Simulation summary

Compound; Space group; Case; Functional; Bulk modulus B0 [GPa]
orthorhombic SnSi₅; #42; -; MACE-MPA-0 (machine-learned potential); 65
Ta3Ge; I-4; on the lattice of Ta3Si; DFT-r2SCAN; 235
tetragonal Cs₅CoSeO₂; #123; -; MACE-MPA-0 (machine-learned potential); 18
Re4S2Te3Se3; Pm; -; rVV10; 50
trigonal Ti₂SnSe₆; #162; lattice fixed to that of Hf₂SnSe₆; rev-vdW-DF2; 16
orthorhombic La₂InTe; #74; -; MACE-MPA-0 (machine-learned potential); 40
hexagonal NaYO₂; #194; at 10 gigapascals; PET-MAD-S 1.6 (machine-learned potential); 122
tetragonal Ti₄NiRh; #123; -; SevenNet-0 (machine-learned potential); 172